{"formula": "Ba4Zn2In", "sg": "R-3m", "case": "(0001) surface, 9.3 Å film", "xc": "HISS", "remark": "doubtful: it includes the strain energy of another functional's geometry", "E_surf [J m-2]": 0.23}
{"formula": "CoPt5Ni6", "sg": "No. 71", "case": "(001) surface plane, 16.8-Å-thick slab", "xc": "PBEsol", "E_surf [J m-2]": 2.32}